First-principles data

Cd2ZnS2Se [Cmc21] by r2SCAN -> average volume per atom 24.3 Å3/atom
orthorhombic Co2Si, Sn at the Co position (Sn_Co) (site 1 of 2), 1 out of 16 by r2SCAN (remark: doubtful: it includes the strain energy of another functional's geometry) -> energy of substitution 2.47 eV
SrCa2MgAu4 [R-3m] by PET-OMAD-S (machine-learned potential) -> stiffness matrix element C44 4.95 GPa, Poisson's ratio (Hill) 0.395, longitudinal wave speed c_L in a polycrystal 2.587 km/s, S-wave velocity of the polycrystalline material 1.077 km/s, Debye temperature from elastic constants 128.4 K
Ta2NbWS8 [P3m1], neutral W vacancy, 48-atom cell by r2SCAN+rVV10 (remark: doubtful: the cells may differ in a second way, such as a distortion that only some of them made, so their differences needn't come from the stated change) -> mean density of states in a window of roughly ±0.4 eV centred on E_F 0.595 states/eV per atom
Sn2Si6C7Ge [Cm], neutral Si monovacancy (V_Si) (site 6 of 6), 32-atom host supercell by PBEsol (remark: doubtful: the cell, or its vacuum, may be too small for this result) -> mean density of states in a window of roughly ±0.4 eV centred on E_F 0.105 states/eV per atom
SiGeO4 [C2] by HSE06 (remark: doubtful: it includes the strain energy of another functional's geometry) -> ΔE_mix vs. Ibam SiO2 and Ibam GeO2 6.642 meV atom⁻¹
TiCu2Al [P4mm], Hf substituting for Ti (site 2 of 3), 1 in 12 by PBEsol -> mean density of states in a window of roughly ±0.4 eV centred on E_F 0.462 states/eV per atom
Ca2Pt3NiGe4 [P-4m2] by r2SCAN+rVV10 -> mean density of states in a window of roughly ±0.4 eV centred on E_F 0.460 states/eV per atom
AgNCO [Cmcm], Cr at the Ag position (Cr_Ag), doped with 12.5% chromium by r2SCAN+D3(BJ) -> a-axis lattice constant 3.461 Å, unit-cell parameter b 10.88 Å, unit-cell edge length c 6.030 Å, avg. dopant–NN distance (2 neighbors) 2.167 Å, per-atom volume change ΔV/V_0 -4.107 %
FrRbCu2Te2 [Cm], (010) surface, 8.7 Å film by r2SCAN+rVV10 -> surface energy 0.50 J/m^2
Ag2AlBSe4 [I-4], (100) surface plane, film thickness 8.6 Å by r2SCAN -> electron affinity χ 4.38 eV
In3Al2As4Sb [Imm2] by HISS -> calculated smallest valence-to-conduction band gap at the same k-point 1.219 eV, harmonic average of the effective mass of holes over crystal directions 0.173 mₑ